Computed values

[r2SCAN meta-GGA] InIr5Ca2Si2 in P4/mbm, no. 127: hyperbolic bandwidth = 0.00 eV, avg. Im ε_inter for λ from 800 to 2500 nm = 38
[r2SCAN meta-GGA] InIr2Y3 in P4/mmm, no. 123: hyperbolic bandwidth = 0.00 eV, avg. Im ε_inter for λ from 800 to 2500 nm = 32
[r2SCAN meta-GGA] Ga3Zn8Ca3 in Immm, no. 71: hyperbolic bandwidth = 0.00 eV, avg. Im ε_inter for λ from 800 to 2500 nm = 59
[r2SCAN meta-GGA] Ga2Ni7La3 in R-3m, no. 166: hyperbolic bandwidth = 0.00 eV, avg. Im ε_inter for λ from 800 to 2500 nm = 49
[r2SCAN meta-GGA] Ag2PdY3 in P4/mmm, no. 123: hyperbolic bandwidth = 0.00 eV, avg. Im ε_inter for λ from 800 to 2500 nm = 21
[r2SCAN meta-GGA] GaZnDy in P6_3/mmc, no. 194: hyperbolic bandwidth = 0.08 eV, avg. Im ε_inter for λ from 800 to 2500 nm = 35
[r2SCAN meta-GGA] Ni5Cr in Cmmm, no. 65: hyperbolic bandwidth = 0.00 eV, avg. Im ε_inter for λ from 800 to 2500 nm = 64
[r2SCAN meta-GGA] Al4PtIrBa2 in Amm2, no. 38: hyperbolic bandwidth = 0.00 eV, avg. Im ε_inter for λ from 800 to 2500 nm = 31
[r2SCAN meta-GGA] CaIrPtGa2 in P4/nmm: hyperbolic bandwidth = 0.00 eV, avg. Im ε_inter for λ from 800 to 2500 nm = 35
[r2SCAN meta-GGA] Cu6HfY in Pmm2, no. 25: hyperbolic bandwidth = 0.00 eV, avg. Im ε_inter for λ from 800 to 2500 nm = 37
[r2SCAN meta-GGA] Al3Pd2IrSc3 in P-62m, no. 189: hyperbolic bandwidth = 0.00 eV, avg. Im ε_inter for λ from 800 to 2500 nm = 42
[r2SCAN meta-GGA] AlZn2Au4La in R-3m, no. 166: hyperbolic bandwidth = 0.00 eV, avg. Im ε_inter for λ from 800 to 2500 nm = 44